First-principles data

1. MgAg2SnSe4 (I-42m): HSE12s calculated E_gap 1.19 eV